Simulation summary

Within transition-state theory on rev-vdW-DF2//r2SCAN+rVV10 (no better than guessing on published processes), the initial uptake of isopropoxodimethylaluminium with no inhibitor on adsorbate-free Cu(111) against non-crystalline Si$_3$N$_4$ with 4.3 NH$_2$ and 4.3 NH per square nanometre (precursor supplied at 10 Pa) (remark: this method missed its lab check on sticking probabilities; first steps on ideal surfaces, not a film's selectivity; one patch of a glass that a learned potential made; the slab has a lower form; this approach missed its lab check on selectivity; uptake on Cu(111) may be too high) is found to have a log10[uptake rate on Cu(111) / uptake rate on Si$_3$N$_4$] at 150 °C of -0.4.